Simulation summary

crystal & symmetry & system & method & E$_{surf}$ [J/m2] \\
\hline
(11-20)-oriented Ag$_2$Cu$_4$Ni surface & R3m, No. 160 & 4.0 Å thick & r²SCAN & 1.43 \\